Relaxed structures from a DFT study of the reaction ScCp2Cl* → ScCpCl* + (Cp)* on Al/Sc-terminated Al3Sc(111) precovered with 5.4 C2H5 per nm²

They can include metastable forms and reference structures, such as a clean host or a free molecule. Learned potentials proposed many of the starting structures, and made any amorphous part.

A slab (Al84C22H55Sc28), relaxed in rev-vdW-DF2 with the first 56 atoms held:
189
Lattice="15.3199 0 0 -7.66 13.2674 0 0 0 27.5" pbc="T T F"
Sc 0 0 6
Al 7.66 0 6
Al 2.736 0.948 6
Al 10.396 0.948 6
Sc 5.471 1.895 6
Al 13.131 1.895 6
Al 0.547 2.843 6
Al 8.207 2.843 6
Al 3.283 3.791 6
Sc 10.943 3.791 6
Al -1.641 4.738 6
Al 6.019 4.738 6
Sc 1.094 5.686 6
Al 8.754 5.686 6
Al -3.83 6.634 6
Al 3.83 6.634 6
Al -1.094 7.581 6
Sc 6.566 7.581 6
Al 1.641 8.529 6
Al 9.301 8.529 6
Sc -3.283 9.477 6
Al 4.377 9.477 6
Al -0.547 10.424 6
Al 7.113 10.424 6
Al -5.471 11.372 6
Sc 2.189 11.372 6
Al -2.736 12.32 6
Al 4.924 12.32 6
Al 6.019 0.316 8.364
Al 13.678 0.316 8.364
Al 1.094 1.264 8.364
Sc 8.754 1.264 8.364
Al 3.83 2.211 8.364
Al 11.49 2.211 8.364
Sc -1.094 3.159 8.364
Al 6.566 3.159 8.364
Al 1.641 4.107 8.364
Al 9.301 4.107 8.364
Sc 4.377 5.054 8.364
Al 12.037 5.054 8.364
Al -0.547 6.002 8.364
Al 7.113 6.002 8.364
Al 2.189 6.95 8.364
Sc 9.848 6.95 8.364
Al -2.736 7.897 8.364
Al 4.924 7.897 8.364
Sc 0 8.845 8.364
Al 7.66 8.845 8.364
Al -4.924 9.793 8.364
Al 2.736 9.793 8.364
Al -2.189 10.74 8.364
Sc 5.471 10.74 8.364
Al 0.547 11.688 8.364
Al 8.207 11.688 8.364
Sc -4.377 12.636 8.364
Al 3.283 12.636 8.364
Al -0.568 1.6 10.714
Al 7.057 1.558 10.723
Al 9.869 2.518 10.708
Al 4.953 3.464 10.737
Al 12.558 3.511 10.72
Al 2.708 5.359 10.655
Sc -2.147 6.366 10.722
Al 0.569 7.252 10.736
Al -4.356 8.239 10.734
Sc 3.313 8.184 10.714
Al -1.64 9.176 10.696
Sc 8.743 10.092 10.737
Al 3.764 11.062 10.684
Al -6.081 12.947 10.717
Al 4.337 0.618 10.827
Sc 12.052 0.632 10.764
Sc 2.166 2.521 10.819
Al -0.05 4.371 10.76
Sc 7.688 4.425 10.769
Al 10.381 5.459 10.793
Al 5.458 6.286 10.844
Al 8.179 7.255 10.762
Al 6.028 9.155 10.783
Al 1.089 10.069 10.8
Al -3.829 11.1 10.789
Al 6.484 11.956 10.791
Al 1.648 12.988 10.789
Sc -1.052 11.987 10.87
Al 8.233 2.687 12.877
Al 3.368 3.987 12.893
Al 4.352 9.668 12.932
Al -1.741 4.74 13.03
Sc 1.07 5.572 13.038
Al -3.785 6.726 13.04
Al 9.392 8.434 13.048
Sc 15.199 0.013 13.051
Al 13.136 2.065 13.073
Sc 10.858 3.852 13.093
Al 1.659 8.341 13.059
Sc -3.251 9.562 13.137
Al -5.594 11.475 13.055
Al 10.385 0.934 13.16
Sc 5.36 1.915 13.198
Sc 6.531 7.584 13.229
Al -0.415 10.234 13.187
Sc 2.123 11.347 13.185
Al -2.701 12.25 13.176
Al 2.627 0.907 13.305
Al 6.119 4.666 13.287
Al 3.809 6.617 13.274
Al 7.173 10.376 13.271
Al 4.875 12.338 13.321
Al 0.493 2.807 13.356
Al 8.774 5.738 13.359
Al -1.075 7.549 13.624
Al 7.674 0.183 13.695
C 3.593 1.381 15.111
C 6.192 3.591 15.117
C 0.852 3.934 15.122
H 10.756 4.505 15.138
C 9.698 4.888 15.126
C 4.707 7.305 15.058
H 4.96 8.38 15.088
C 0.571 10.661 15.092
C -3.068 11.292 15.072
C 5.899 12.777 15.131
H 4.604 0.926 15.236
H 6.155 2.477 15.158
H 0.922 5.053 15.166
H -3.69 9.114 15.2
C 7.217 9.471 15.186
H 6.971 13.112 15.168
H 3.727 2.467 15.25
H 5.631 6.756 15.346
H 7.243 8.362 15.289
H 2.566 11.727 15.264
H 7.254 3.762 15.359
H 0.247 9.659 15.417
H -3.977 11.826 15.375
H 1.845 3.605 15.475
H 9.091 4.05 15.507
H -0.135 11.382 15.524
H -2.228 11.848 15.524
H -1.458 5.866 15.58
C -1.335 6.96 15.617
H 9.354 9.705 15.63
H 5.937 11.773 15.587
C 7.959 0.545 15.749
H 12.698 1.459 15.701
H 8.21 1.619 15.697
H 6.263 9.77 15.656
C -3.076 9.907 15.718
H 2.577 9.987 15.672
C 1.951 10.89 15.711
H -1.225 3.755 15.833
H 10.297 6.875 15.846
H -2.065 9.502 15.84
H -2.321 7.339 15.935
H 8.909 0.053 16.007
H 4.289 4.263 16.01
H 2.815 7.793 16.021
C 12.778 0.429 16.084
C 8.376 9.985 16.054
H 8.361 11.083 16.133
H 11.75 0.065 16.236
C -0.2 3.53 16.17
C 9.698 6.011 16.179
H 3.247 6.091 16.188
C 3.663 7.109 16.172
H -5.205 13.095 16.196
C 2.733 0.888 16.29
H 1.791 1.453 16.342
C 5.347 4.12 16.283
H -0.165 2.447 16.363
H 8.676 6.376 16.37
H 0.73 7 16.364
H 5.724 5.095 16.625
H 5.987 0.813 16.703
C -0.282 7.305 16.673
H -3.554 9.933 16.712
H 1.874 11.208 16.764
C 6.956 0.319 16.882
H -0.236 8.386 16.884
H 13.263 0.482 17.076
H -0.039 4.048 17.131
H 10.114 5.662 17.14
H 8.326 9.569 17.076
H -0.918 12.518 17.054
H 5.376 3.439 17.15
H 4.09 7.318 17.169
H 3.255 1.017 17.255
H -0.495 6.807 17.637
H 7.34 0.715 17.839
